Calculated properties

Q: What does HSE06 give for PbCaZrSnO6 (F-43m, No. 216)?
A: The calculated Eg (direct) is 4.785 eV.